crystal  symmetry  case  functional  remark  result
ordered InCl0.6I0.4  C2/m  (010) surface plane, 7.2 Å thin film  HSE06 hybrid DFT  doubtful: the cell's symmetry or starting geometry may have kept it from a lower structure  theoretical electronic band gap 1.93 eV
Sn4S6SeTe  Cm  neutral Se-on-S antisite (site 1 of 4), 24-atom cell  HSE06 hybrid DFT  -  theoretical largest gap near E_F 0.936 eV; theoretical energy of the lowest unoccupied state relative to the highest occupied state 0.936 eV
SrSnO3  R-3c  -  r2SCAN meta-GGA  -  length of lattice vector a 5.750 angstrom; cell length c 13.90 angstrom
Cs2Ag2ZrS3Se  P1  Cl-for-S substitution (ClS) (site 1 of 3), 1 of 12 replaced  HSE06 hybrid DFT  -  theoretical largest gap near E_F 1.737 eV; theoretical energy of the lowest unoccupied state relative to the highest occupied state 0.928 eV; M_tot per cell 1 Bohr magnetons; maximum local spin moment 0.295 Bohr magnetons
PdCr2Te4  I41/amd  neutral Te-on-Cr antisite, 28-atom cell, from the pure elements  PET-OMat-S (machine-learned potential)  -  formation energy 0.98 eV
Chevrel phase CaMo6S8  -  -  vdW-DF3-opt2  -  mean density of states in a window of roughly ±0.4 eV centred on E_F 0.541 states/eV per atom
La4Sn3  I-43d  Ca-for-La substitution (CaLa), 6.25% Ca-doped  r²SCAN+rVV10+SOC  doubtful  mean density of states in a window of roughly ±0.4 eV centred on E_F 0.527 states/eV per atom
MnAuAg  I4mm  (110) surface plane, 9.4 Å thin film  r2SCAN meta-GGA  -  magnetic moment per atom 1.49 μB/atom
Cu2C3S3  P-1  Cd substituting for Cu (site 3 of 3), 1 in 8  HSE06 hybrid DFT  doubtful: it includes the strain energy of another functional's geometry  substitution energy -0.39 eV
SrPdTe  P63/mmc  I-for-Te substitution (ITe), 1 of 18 replaced  PET-OMAD-S (machine-learned potential)  -  substitution energy 0.56 eV
PdNi3N  C2/m  neutral Ni vacancy (VNi) (site 1 of 3), 30-atom host supercell, chemical potentials taken from the elemental phases  DFT (PBEsol)  -  formation energy 0.95 eV
MoPt4Ni3  C2/m  Co-for-Ni substitution (CoNi) (next to 4 Mo and 8 Pt), 1 of 12 replaced  r2SCAN meta-GGA  -  length of lattice vector a 5.415 angstrom; unit-cell parameter b 5.416 angstrom; cell length c 7.940 angstrom; mean dopant–neighbour distance over the 12 closest atoms 2.690 angstrom; relative change in mean atomic volume 0.129 %
ZrCd  P4/nmm  (100) surface plane, 9.2 Å thin film  DFT (PBEsol)  -  mean density of states in a window of roughly ±0.2 eV centred on E_F 1.012 states/eV per atom
TiPt2Al4  R-3m  -  DFT-LDA  -  mean density of states in a window of roughly ±0.2 eV centred on E_F 0.686 states/eV per atom; spin polarization near E_F 27.60 %; maximum local spin moment 0.348 Bohr magnetons
Co2Hf3Ge4  C2/m  (010) surface, 7.9 Å film  HSE06 hybrid DFT  doubtful: it includes the strain energy of another functional's geometry  surface energy per unit area 1.18 J/m²
Sc4Pd2AuGa  R-3m  (10-10) surface plane, 5.4 Å thin film  r2SCAN meta-GGA  -  surface energy per unit area 1.42 J/m²
Sc2Cu2Zn  P4/mbm  Ag-for-Zn substitution (AgZn), 1 of 6 replaced  SG4  -  mean density of states in a window of roughly ±0.4 eV centred on E_F 0.811 states/eV per atom
NaGeP  P3m1  neutral Kr interstitial defect (Kr_i), 72-atom host supercell, chemical potentials taken from the elemental phases  r2SCAN meta-GGA  -  formation energy 2.77 eV
MnGeSe4  P2/m  2D form, 1-layer slab  r2SCAN meta-GGA  -  magnetic moment per atom 0.46 μB/atom
LiMnF4  P21/c  -  HSEsol  -  magnetic moment per atom 0.67 μB/atom
LaPt4CuGa2  R-3m  -  MACE-MPA-0 (machine-learned potential)  -  bulk modulus B_0 126 GPa
Lu2BiO2  I4/mmm  (101) surface plane, 7.2 Å thin film  HSE06 hybrid DFT  doubtful: it includes the strain energy of another functional's geometry  surface energy per unit area 0.99 J/m²
La2AlSi  Pmc21  neutral La vacancy (VLa) (15-fold site), 32 atoms per supercell  DFT (PBEsol)  -  mean density of states in a window of roughly ±0.4 eV centred on E_F 0.909 states/eV per atom
KGaPo2  I4/mcm  -  optB88-vdW  -  theoretical minimum vertical band gap 0.511 eV